First-principles data

loss of one H atom from adsorbed CH4 to the surface, forming CH3* and H*, on Si-terminated Mo3Si(110) by r²SCAN+rVV10//rev-vdW-DF2 (remark: not checked against measurements) → reaction energy relative to isolated adsorbed species, without coadsorbate interactions 0.21 eV
clean TiN(100), reaction HfCp2Me2 → Hf(C5H5)2Me* + Me* (HfCp2Me2 = bis(cyclopentadienyl)dimethylhafnium), surface cell area 1.16 nm² by rev-vdW-DF2//r²SCAN+rVV10 (remark: not checked against measurements) → reaction energy from the separated reactants to the adsorbed products 0.01 eV
reaction Si3H8* + Cl* → SiH3SiH2SiH2* + HCl* on Si-terminated ZrSi2(021) (axes c < a < b) by r²SCAN+rVV10//rev-vdW-DF2 (remark: not checked against measurements; a pose with a barely broken bond is lower) → reaction energy relative to isolated adsorbed species, without coadsorbate interactions 0.58 eV
scission of CHCHCHCHC* into CHCCHCHC* and H* on γ-TiAl(110) terminated by Al by r²SCAN+rVV10//rev-vdW-DF2 (remark: not checked against measurements; the slab's lower magnetic state isn't used) → reaction energy relative to isolated adsorbed species, without coadsorbate interactions -0.23 eV
the reaction CH3C(CH2)(CH3)N* → CH3C(CH2)CH3* + N* on Si-terminated TaSi2(10-12) by r²SCAN+rVV10//rev-vdW-DF2 (remark: not checked against measurements; the surface itself rearranges) → reaction energy relative to isolated adsorbed species, without coadsorbate interactions 0.29 eV
surface step CH3C(CH2)C(CH2)(CH3)O* + O* → CH3C(CH2)(O)C(CH2)CH2* + OH* on the (10-11) face of ruthenium by RPBE//rev-vdW-DF2 (remark: not checked against measurements) → reaction energy relative to isolated adsorbed species, without coadsorbate interactions 0.29 eV
the reaction SiIN(CH3)2* → N(CH3)2* + SiI* on Si-terminated C54-TiSi2(111) by r²SCAN+rVV10//rev-vdW-DF2 (remark: not checked against measurements) → reaction energy relative to isolated adsorbed species, without coadsorbate interactions 0.14 eV
Si(110) surface with all other surface sites capped by H, reaction SiH2Cl* → SiH* + HCl(g) (elimination from an adsorbed fragment; the group's Cl leaves with one of its own H atoms) at two bonded surface atoms (Si-SiH2Cl and Si-H), 1.25 nm² supercell by HSE06-D3(BJ)//r²SCAN+rVV10 (remark: not checked against measurements) → reaction energy ΔE_r to the isolated products 2.96 eV, surface reaction energy excluding product desorption 2.67 eV, desorption energy of the volatile product 0.28 eV
elementary step Mo(NH3)Cl* → Mo(HCl)(NH2)* on β-Mo2N(001) with Mo/N termination by RPBE//rev-vdW-DF2 (remark: this method puts whole depositions too far uphill) → reaction energy relative to isolated adsorbed species, without coadsorbate interactions 1.63 eV
hydroxylated m-ZrO2(-111) surface (4.5 bridging OH/nm²), reaction O-H* + HfCp2Cl2 → O-Hf(C5H5)Cl2* + CpH (HfCp2Cl2 = dichlorobis(cyclopentadienyl)hafnium), surface cell area 1.33 nm² by rev-vdW-DF2//r²SCAN+rVV10 (remark: not checked against measurements; other bonds change too) → overall energy change of reaction from isolated reactants to isolated products -1.52 eV
elementary step C2H6* → C2H5* + H* at the Hf/N-terminated (100) surface of HfN by optB88-vdW//rev-vdW-DF2 (remark: not checked against measurements; the program warned about an electronic state) → reaction energy relative to isolated adsorbed species, without coadsorbate interactions -0.30 eV
elementary step CH3CH* → CH3C* + H* at the Ni/Si-terminated (111) surface of NiSi by r²SCAN+rVV10//rev-vdW-DF2 (remark: not checked against measurements) → reaction energy relative to isolated adsorbed species, without coadsorbate interactions -0.01 eV
hydroxylated monoclinic HfO2(-111), with 2.3 terminal OH and 2.3 bridging OH per nm², reaction O-H* + (O)2Hf(NMe2)2* → (O)3Hf(NMe2)* + HNMe2 (later ligand exchange; following O-H* + Hf(NMe2)4 → O-Hf(NMe2)3* + HNMe2 and then O-H* + O-Hf(NMe2)3* → (O)2Hf(NMe2)2* + HNMe2; the grafted Hf is bonded to four O of the surface), 1.31 nm² cell by rev-vdW-DF2//r²SCAN+rVV10 (remark: not checked against measurements; may be largely strain; the initial surface has a lower form) → reaction energy ΔE_r to the isolated products 1.68 eV, surface reaction energy excluding product desorption 0.03 eV
HI_ads → H_ads + I_ads on IrAl(110), Al/Ir-terminated by rev-vdW-DF2 (remark: not checked against measurements) → reaction energy relative to isolated adsorbed species, without coadsorbate interactions -1.80 eV
reaction Al(Me-amd)(CH3)2* → Al(Me-amd)(CH3)* + CH3* on Al-terminated θ-CuAl2(001), Me-amd: N,N'-dimethylacetamidinate by optB88-vdW//rev-vdW-DF2 (remark: this method puts whole depositions too far uphill) → reaction energy relative to isolated adsorbed species, without coadsorbate interactions -0.13 eV
reaction MoHCp(CO)3* + O* → MoHCp(CO)2* + CO2* on Mo(110) by rev-vdW-DF2 (remark: this method puts whole depositions too far uphill) → reaction energy relative to isolated adsorbed species, without coadsorbate interactions 0.87 eV